DFT results

1. Ti(OtBu)4 adsorbed on α-cristobalite SiO2(101) with 4.9 single silanols per nm², molecularly adsorbed at 0.61 per nm²: rev-vdW-DF2//r²SCAN+rVV10 (remark: the same calculation in r2SCAN+rVV10 missed its lab check) E_ads (negative for stable adsorption) -1.21 eV
2. HfI4 adsorbed on amorphous Al2O3 with 7.2 OH per nm², coverage 0.90 per nm², intact: HSE06-D3//r²SCAN+rVV10 (remark: not checked against measurements; one small patch, and a learned potential made the glass; the surface is metastable, as it has a lower form; a bond of the surface opens) E_ads (negative for stable adsorption) -2.81 eV
3. AlEt3 adsorbed on bare Si0.5Ge0.5(100), with buckled dimers (p(2×2)), molecularly adsorbed at 0.82 per nm²: ωB97M-V//r²SCAN+rVV10 (remark: the same calculation in r2SCAN+rVV10 missed its lab check; one random arrangement of the alloy; counts from the monomer, though the vapour can be largely dimers; at best metastable, as a reacted form is lower in r2SCAN+rVV10) E_ads (negative for stable adsorption) -1.36 eV
4. SiFI3 adsorbed on Ni/Si-terminated NiSi(111): RPBE//rev-vdW-DF2 (remark: the same calculation in rev-vdW-DF2 missed its lab check) adsorption energy (negative values indicate binding) 0.30 eV, formation energy (gas-phase reference states: HF, SiH4, HI, H2) -2.51 eV
5. TiN(111) with 1 ML O on the next N sites, H on 1/3 of the O, and adsorbed SiCl4, molecularly adsorbed at 1.08 per nm²: vdW-DF2 (remark: not checked against measurements; an idealized termination) E_ads (negative for stable adsorption) -0.49 eV
6. NO adsorbed on H-terminated Si(111), with one H on each top Si atom, molecularly adsorbed at 0.87 per nm²: RPBE-D3//r²SCAN+rVV10 (remark: not checked against measurements; at best metastable, as a reacted form is lower in r2SCAN+rVV10) E_ads (negative for stable adsorption) -0.09 eV
7. cyclic C(CO)CHCHCHCH adsorbed on the Rh(211) surface: rev-vdW-DF2 (remark: this method missed its lab check) adsorption energy (negative values indicate binding) -3.79 eV, formation energy referenced to gas-phase H2O, CH4 and H2 5.39 eV
8. NH3 on hydroxylated monoclinic ZrO2(001) with 7.5 bridging OH per nm², molecularly adsorbed at 0.93 per nm²: RPBE-D3//r²SCAN+rVV10 (remark: not checked against measurements) E_ads (negative for stable adsorption) -0.92 eV
9. tmeda adsorbed on Co/Si-terminated CoSi(100), tmeda: tetramethylethylenediamine: optB88-vdW//rev-vdW-DF2 (remark: the same calculation in rev-vdW-DF2 missed its lab check) adsorption energy (negative values indicate binding) -2.11 eV, formation energy referenced to gas-phase CH4, NH3 and H2 3.60 eV
10. NH3(ads) on CO-precovered Mo(110) with a CO areal density of 7.1 × 10^14 cm⁻², cell cross-section 1.12 nm^2: optB88-vdW//rev-vdW-DF2 (remark: the same calculation in rev-vdW-DF2 missed its lab check on clean surfaces) adsorption energy (negative values indicate binding) -1.55 eV, shift in adsorption energy vs. the clean surface (positive if weaker) -0.43 eV
11. SiH4 adsorbed on graphite(0001), molecularly adsorbed at 0.77 per nm²: RPA@PBEsol//r²SCAN+rVV10 (remark: not checked against measurements) E_ads (negative for stable adsorption) -0.19 eV
12. NH3 adsorbed on the clean C54 TiSi2(001) surface, molecularly adsorbed at 0.64 per nm²: rev-vdW-DF2 (remark: not checked against measurements; the thin slab distorts; the surface is metastable, as it has a lower form) E_ads (negative for stable adsorption) -1.28 eV
13. ZrCl4/In0.5Ga0.5As(110) adsorption system with a bare substrate, molecularly adsorbed at 0.69 per nm²: rev-vdW-DF2//r²SCAN+rVV10 (remark: the same calculation in r2SCAN+rVV10 missed its lab check; the alloy is an ordered stand-in) E_ads (negative for stable adsorption) -1.01 eV
14. Si2H6 on beta-Si3N4 (0001) having 6.0 OH/nm² plus 6.0 NH/nm², molecularly adsorbed at 0.67 per nm²: r²SCAN+rVV10 (remark: not checked against measurements; the surface is metastable, as it has a lower form) E_ads (negative for stable adsorption) -0.38 eV
15. HF/hydroxylated wz-ZnO(0001) with a bridging OH coverage of 5.6 nm⁻², molecularly adsorbed at 0.92 per nm²: rev-vdW-DF2//r²SCAN+rVV10 (remark: not checked against measurements; the slab has an unscreened polarization field; at best metastable, as a reacted form is lower in r2SCAN+rVV10) E_ads (negative for stable adsorption) -0.38 eV
16. MeOH adsorbed on hydroxylated monoclinic HfO2(-111), with 2.3 terminal OH, 2.3 bridging OH and 2.3 H2O per nm², molecularly adsorbed at 0.76 per nm²: ωB97M-V//r²SCAN+rVV10 (remark: not checked against measurements) E_ads (negative for stable adsorption) -1.19 eV
17. acetic acid adsorbed on Ru(0001), with a full layer of H in fcc hollows, molecularly adsorbed at 0.99 per nm²: RPA@PBEsol//r²SCAN+rVV10 (remark: not checked against measurements) E_ads (negative for stable adsorption) -0.25 eV
18. benzaldehyde adsorbed on bare α-MoO3(010), coverage 0.77 per nm², intact: HSE06-D3//r²SCAN+rVV10 E_ads (negative for stable adsorption) -0.43 eV
19. CF2 adsorbed on chlorinated rutile TiO2(110), with 2.6 terminal Cl and 2.6 bridging Cl per nm², coverage 0.87 per nm², intact: rev-vdW-DF2//r²SCAN+rVV10 (remark: not checked against measurements; the gap nearly closes, so it's sensitive to the cell and method; depends on the slab's thickness; a bond of the surface opens) E_ads (negative for stable adsorption) -1.44 eV
20. AlH(CH3)Cl adsorbed on the Al-terminated θ-CuAl2(001) surface: rev-vdW-DF2 (remark: this method missed its lab check) adsorption energy (negative values indicate binding) -1.75 eV, formation energy relative to Al(s), CH4(g), HCl(g) and H2(g) -1.77 eV
21. GaCl3 adsorbed on the clean Si-Co-Si-terminated CoSi2(111) surface, molecularly adsorbed at 0.91 per nm²: rev-vdW-DF2 (remark: not checked against measurements; partly dissociated, with a bond stretched by over 18%; counts from the monomer, though the vapour can be largely dimers; at best metastable, as a reacted form is lower in r2SCAN+rVV10) E_ads (negative for stable adsorption) -1.99 eV
22. EtOH adsorbed on amorphous Si2N2O with 1.7 NH2, 3.4 OH and 3.4 NH per nm², molecularly adsorbed at 0.85 per nm²: RPBE-D3//r²SCAN+rVV10 (remark: not checked against measurements; one small patch, and a learned potential made the glass; the surface is metastable, as it has a lower form) E_ads (negative for stable adsorption) -0.84 eV
23. Ti(C6H6)2 adsorbed on Al-terminated γ-TiAl(110): optB88-vdW//rev-vdW-DF2 (remark: the same calculation in rev-vdW-DF2 missed its lab check) adsorption energy (negative values indicate binding) -0.83 eV, E_form (ref. Ti(s), CH4(g), H2(g)) 11.69 eV
24. Ir(acac)3 adsorbed on bare Ir(111), coverage 0.63 per nm², intact: r²SCAN+rVV10 (remark: this method missed its lab check) E_ads (negative for stable adsorption) -2.62 eV